{"compound": "carbon vacancy near the interface of SiO2 with the two polar faces of 4H-SiC in model 3", "system": "5.8 Å into the 4H-SiC from interface 2, the C face, (000-1), of 4H-SiC against SiO2, at a site bonded to 4 Si", "method": "HISS", "remark": "one site in one model; a metastable level in HSE06; the same calculation in HSE06 missed its lab check", "(0/-1) charge transition level above the VBM of 4H-SiC [eV]": 3.25, "(-1/-2) charge transition level above the VBM of 4H-SiC [eV]": 3.18}